DFT results

compound	system	method	V 3d share of the orbital emptied by vertical ionization [%]	O 2p share of the orbital emptied by vertical ionization [%]	share of the orbital emptied by vertical ionization that lies outside the free atoms' occupied shells [%]	root-mean-square radius of the orbital emptied by vertical ionization [Å]
gaseous VH(OEt)3	name: triethoxohydridovanadium	ωB97M-V//ωB97X-D3(BJ)	81	12	4	1.1